Simulation summary

| crystal | case | theory | remark | initial-state Ga 1s core-level binding energy shift relative to the Ga average in the defect-free film [eV] | initial-state chemical shift of the Ga 1s XPS binding energy from the same atom's defect-free value [eV] |
|---|---|---|---|---|---|
| amorphous 2:1:2 indium-gallium-zinc oxide | Ga atom (neighbours O at 1.89, 1.92, 1.92 and 1.98 Å; H at 1.75 Å; nearest metal Ga at 2.98 Å; 1.75 Å from the defect) at interstitial H (charge -1; as H on metal; nearest metals Ga at 1.7 Å, In at 1.8 Å, Zn at 3.0 Å, In at 3.0 Å and Zn at 3.1 Å) | r2SCAN | not checked against measurements; a learned potential made the glass; usually not the lowest form at this charge; includes a lasting rearrangement of the glass; without the cell's charged background, about 0.2 eV higher per unit of positive charge; with the core hole its sign may differ | 0.13 | 0.19 |
| amorphous 1:3:6 indium-gallium-zinc oxide | Ga atom (bonded to 5 O; 3.97 Å from the defect) at an O vacancy with one H 2.4 Å away (charge -1; as H on metal; the missing O was bonded to 2 In, 1 Ga and 1 Zn; the metals nearest to the vacant site are In at 1.7 Å, Ga at 1.9 Å, Zn at 2.3 Å, In at 2.6 Å and Zn at 3.4 Å) | r2SCAN | not checked against measurements; a learned potential made the glass; it may ionize in a larger cell; metals trap two of the electrons, and in HSE06 such forms are almost never as stable as charge +1; without the cell's charged background, about 0.2 eV higher per unit of positive charge; with the core hole its sign may differ | -0.21 | 0.05 |